Within ωB97M-V//r2SCAN+rVV10, the reaction Si-H* + Hf(MeCp)2Me(OMe) → Si-OMe* + HfH(MeCp)2Me (Hf(MeCp)2Me(OMe) = methoxo(methyl)bis(methylcyclopentadienyl)hafnium) on SiO<sub>2</sub>(101) (α-cristobalite, 4.9 Si-H/nm²) (1.63 nm² cell) (remark: r2SCAN+rVV10 missed its lab check on barriers; a lower path may exist) is found to have an activation barrier from the adsorbed state of 1.04 eV and an apparent barrier (transition state vs. separated reactants) of 0.31 eV.
The reaction [C7H6O]* + Ru(tmm)(CO)3 → [C7H6O]Ru(tmm)(CO)2* + CO (Ru(tmm)(CO)3 = tricarbonyl(trimethylenemethane)ruthenium) at a full inhibitor layer of benzaldehyde (bound by benzaldehyde → benzaldehyde*; 2.2 per nm²) on pristine (100) surface of TiN (1.78 nm² cell) was studied in rev-vdW-DF2//r2SCAN+rVV10 (remark: not checked against measurements; a higher saddle may lie on the way; an unconfirmed saddle; its electronic state is in doubt; other bonds change too), where its activation barrier from the adsorbed state equals 1.54 eV.
Within optB88-vdW//r2SCAN+rVV10, the reaction MoH(MeCp)(CO)(NO)* + H2 → MoH2(CO)(NO)* + MeCpH on Si(100)-(2×1), with one H on each dimer atom, carrying the product of Mo(MeCp)(CO)2(NO) → Mo(MeCp)(CO)(NO)* + CO (1.18 nm² cell) (remark: not checked against measurements; a lower path may exist) is found to have an activation barrier from the adsorbed state of 1.47 eV and an apparent barrier (transition state vs. separated reactants) of 1.37 eV.
The reaction Mo(PhEt)2 → Mo(PhEt)* + PhEt (Mo(PhEt)2 = bis(ethylbenzene)molybdenum) on amorphous Si<sub>3</sub>N<sub>4</sub> surface with 4.3 F atoms and 4.3 NH groups per nm² (1.16 nm² cell) was studied in HSE06-D3(BJ)//r2SCAN+rVV10 (remark: r2SCAN+rVV10 missed its lab check on barriers; a lower path may exist; crowded by its periodic images; from a constrained structure, not a true saddle; its edge-sharing tetrahedra may be unusually reactive; one patch of a glass that a learned potential made; the slab has a lower form), where its activation barrier from the adsorbed state equals 2.04 eV.
Within optB88-vdW//r2SCAN+rVV10, the reaction C2H5S* + H2O → EtSH + OH* at a full inhibitor layer of ethanethiol (bound by EtSH + OH* → C2H5S* + H2O; 3.3 per nm²) on a-HfO<sub>2</sub> (6.7 OH/nm²) (1.19 nm² cell) (remark: r2SCAN+rVV10 missed its lab check on layers' densities and losses; one patch of a glass that a learned potential made; the reference surface relaxed to a lower form; the saddle may be that of another motion) is found to have an activation barrier from the adsorbed state of 0.66 eV and an apparent barrier (transition state vs. separated reactants) of 0.03 eV.
The reaction [C4H2S]H* + RuO4 → [C4H2S]ORuO2(OH)* at a full inhibitor layer of thiophene (bound by thiophene → C4H3S* + ½ H2; 4.7 per nm²) on Cu(111) (clean surface) (1.48 nm² cell) was studied in optB88-vdW//r2SCAN+rVV10 (remark: not checked against measurements; the adsorbed precursor is ionized, so this holds only at about one per cell), where its activation barrier from the adsorbed state equals 0.69 eV.
The reaction RuEt(CO)2* + H2 → RuH(CO)2* + C2H6 on Cu2O(100) with 5.6 bridging OH per nm² (a model of copper's native oxide), carrying the product of O-H* + RuCpEt(CO)2 → O-RuEt(CO)2* + CpH (1.43 nm² cell) was studied in r2SCAN+rVV10 (remark: not checked against measurements; a higher saddle may lie on the way; the path was followed in a higher electronic state; the precursor's own reaction is doubtful), where its activation barrier from the adsorbed state equals 1.09 eV and its apparent barrier (transition state vs. separated reactants) equals 1.01 eV.
Within HSE06-D3(BJ)//r2SCAN+rVV10, the reaction GeCl4 → GeCl3* + Cl* on H-covered Si<sub>0.5</sub>Ge<sub>0.5</sub>(100)-(2×1) in which both atoms of every dimer carry one H each (1.22 nm² cell) (remark: r2SCAN+rVV10 missed its lab check on barriers; one random arrangement of the alloy; other bonds change too) is found to have an activation barrier from the adsorbed state of 1.61 eV and an apparent barrier (transition state vs. separated reactants) of 1.09 eV.
The reaction Mo(CO)3(cht·H)* + H2 → MoH(CO)3(cht·H)* + H* (with that H on an atom that held the fragment) on non-crystalline TiO2 (OH coverage 4.1 nm⁻²) carrying the adduct of O-H* + Mo(cht)(CO)3 → O-Mo(CO)3(cht·H)* (slab cell with a surface area of 1.46 nm²) was studied in HSE06-D3(BJ)//r2SCAN+rVV10 (remark: not checked against measurements; a higher saddle may lie on the way; one patch of a glass that a learned potential made), where its activation barrier from the adsorbed state equals 1.08 eV and its apparent barrier (transition state vs. separated reactants) equals 0.95 eV.
Within optB88-vdW//r2SCAN+rVV10, the reaction Ru(EtCp)2 → C14H17Ru* + H* (by C-H scission; Ru(EtCp)2 = bis(ethylcyclopentadienyl)ruthenium) at a full inhibitor layer of aniline (bound by aniline → C6H6N* + ½ H2; 3.3 per nm²), less one molecule per cell, on Ru(10-10) (clean surface) (0.92 nm² cell) (remark: not checked against measurements; crowded by its periodic images; its electronic state is in doubt; r2SCAN+rVV10's magnetism here may be an artefact) is found to have an activation barrier from the adsorbed state of 0.67 eV.
The reaction Ru(EtCp)* + H2 → RuH* + EtCpH on amorphous WO3 with 4.1 OH per nm² (a model of tungsten's native oxide), carrying the product of O-H* + Ru(EtCp)(dmpd) → O-Ru(EtCp)* + Hdmpd (1.46 nm² cell) was studied in rev-vdW-DF2//r2SCAN+rVV10 (remark: not checked against measurements; a lower path may exist; one patch of a glass that a learned potential made; the precursor's own reaction is doubtful), where its activation barrier from the adsorbed state equals 1.06 eV and its apparent barrier (transition state vs. separated reactants) equals 0.70 eV.
The reaction Mo(NtBu)2(NMe2)* + H2 → MoH(NtBu)(NHtBu)(NMe2)* on amorphous Ta<sub>2</sub>O<sub>5</sub> surface with 4.7 OH groups per nm² after bis(tert-butylimido)bis(dimethylamido)molybdenum reacts with O-H* to form O-Mo(NtBu)2(NMe2)* and release dimethylamine (1.27 nm² cell) was studied in rev-vdW-DF2//r2SCAN+rVV10 (remark: not checked against measurements; one patch of a glass that a learned potential made; the reference surface relaxed to a lower form; the slab has a lower form), where its activation barrier from the adsorbed state equals 1.46 eV, its apparent barrier (transition state vs. separated reactants) equals 1.41 eV and its E(adsorbed products) − E(separated reactants) equals -0.02 eV.
Within rev-vdW-DF2//r2SCAN+rVV10, the reaction Ru(PhEt)(Et-chd) → Ru(PhEt)* + Et-chd* (Ru(PhEt)(Et-chd) = (1-ethyl-1,4-cyclohexadiene)(ethylbenzene)ruthenium) on Co(0001) (clean surface) (1.47 nm² cell) (remark: r2SCAN+rVV10 missed its lab check on barriers; from a constrained structure, not a true saddle; the adsorbed molecule has a nearly broken bond) is found to have an activation barrier from the adsorbed state of 1.23 eV.
The reaction HfCp(OMe)3 → Hf(C5H5)(OMe)2* + OMe* (HfCp(OMe)3 = (cyclopentadienyl)trimethoxohafnium) on clean c-TaN(100), distorted (1.54 nm² cell) was studied in rev-vdW-DF2//r2SCAN+rVV10 (remark: r2SCAN+rVV10 missed its lab check on barriers; a structure isn't fully relaxed; its electronic state is in doubt; the ideal slab's distortion is peculiar to this cell), where its activation barrier from the adsorbed state equals 1.79 eV and its apparent barrier (transition state vs. separated reactants) equals -2.13 eV.